DFT results

lanthanum nickel tin oxide (La2NiSnO6) [No. 14] | r2SCANh | calculated band-gap energy: 3.95 eV
PbGeO2 [Cm], on the lattice of SnGeO2 | HSEsol | calculated band-gap energy: 2.08 eV
cubic cadmium sulfide [No. 216] | B3LYP | calculated band-gap energy: 2.38 eV [observed: band gap 2.42 eV (sphalerite, 298 K)]
hafnium platinum sulfide (Hf3PtS8) [No. 10] | HSE06@PBE | calculated band-gap energy: 1.62 eV
Cu-Sc-Pd compound Cu2ScPd [No. 123] | DFT-LDA | calculated band-gap energy: 0.00 eV
scandium yttrium indium nitride (Sc2YInN4) [No. 25] | DFT (PBEsol) | calculated band-gap energy: 0.66 eV
gallium tantalum carbide (GaTaC2) [No. 186] | HSE06 hybrid DFT | calculated band-gap energy: 1.18 eV
PbZnSSe [No. 156], -3% uniaxial strain along [0001] | r2SCAN+rVV10 | calculated band-gap energy: 0.36 eV